Calculated properties

Task: estimate the HISS result for Ga on Al's site near the interface of Al2O3 on Al0.25Ga0.75N(0001) (4.8 Å into the amorphous Al2O3 from interface 1, the Ga face, (0001), of Al0.25Ga0.75N against Al2O3, at a site bonded to 4 O) (remark: one site in one model; one charge is only metastable; the glass itself may hold the carrier; the same calculation in HSE06 missed its lab check).
Answer: thermodynamic charge transition level ε(0/-1) referenced to the Al₀.₂₅Ga₀.₇₅N valence band maximum 4.74 eV

Q: What does r2SCAN+rVV10 give for the reaction Si-O + NH3 → Si-NH2 + H-O of one molecule with one Si-O bond in Zn₂SiO₄ glass (one 1.6 Å Si–O bond chosen for a low transition state, attacked Si bonded to 4 O, leaving O bonded to 1 Si and 1 Zn at 109° to the bond, with the molecule alongside before reaction) (remark: a learned potential made the glass; other bonds change too)?
A: The partial charge of the attacked silicon from Bader analysis is 3.22 e, the Bader charge on the leaving O atom is -1.49 e, the atoms-in-molecules (AIM) net charge of the molecule's nitrogen is -1.32 e and the net atomic charge of the transferred H from Bader analysis is 0.49 e.